Calculated properties

the reaction N2H4* → NH2NH* + H* on Mo(110) precovered with 1.7 C6H6 per nm², 1.75 nm² cell
functional: harmonic transition-state theory on optB88-vdW//rev-vdW-DF2
remark: the same calculation in rev-vdW-DF2 missed its lab check on clean surfaces' barriers; any barrier to entering the layer is left out
log10 of the reactive sticking coefficient at 300 °C, neglecting site blocking by the layer: 0.0

reaction Ru(Me-amd)2(CO)2* → Ru(Me-amd)(CO)2* + Me-amd* on Ru(10-15) precovered with 11.8 H per nm², 1.69 nm² cell, Me-amd: N,N'-dimethylacetamidinate
functional: harmonic transition-state theory on rev-vdW-DF2
remark: this method missed its lab check on clean surfaces' barriers; the barrier may be far too high, as the path may not begin at the reactant's lowest pose; the saddle has no imaginary mode on a rigid slab; any barrier to entering the layer is left out; may be too fast, as any rise to the separated fragments isn't counted
log10 of the reactive sticking coefficient at 300 °C, neglecting site blocking by the layer: 0.0

decomposition of surface-bound RhCl(CO)2 to surface-bound Rh(CO)2 and Cl on Rh(111) with 11.9 coadsorbed Al atoms per nm², slab area 1.01 × 10⁻¹⁴ cm² per cell
functional: harmonic transition-state theory on rev-vdW-DF2
remark: this method missed its lab check on clean surfaces' barriers; the search may have missed a lower arrangement of the layer; may be too fast, as any rise to the separated fragments isn't counted
log10 of the reaction probability per incident gas molecule at 300 °C: 0.0

reaction Ir(C2H4)2(Cp)* → Ir(C2H4)(Cp)* + C2H4* on Ir(111) precovered with 5.0 O per nm², slab area 1.61 × 10⁻¹⁴ cm² per cell
functional: harmonic transition-state theory on RPBE//rev-vdW-DF2
remark: any barrier to entering the layer is left out; may be too fast, as any rise to the separated fragments isn't counted
log10 of the reactive sticking coefficient at 300 °C, neglecting site blocking by the layer: -19.1